First-principles data

HSEsol run on C6GeSi3 in #8 finished: volume = 9.5 Å³/atom
r²SCAN run on GaAlN2 in R-3m, +2.4% uniaxial strain along [11-20] (remark: doubtful: two programs disagree under PBEsol) finished: lattice thermal conductivity across the c axis at 300 K = 15.79 W/(m K)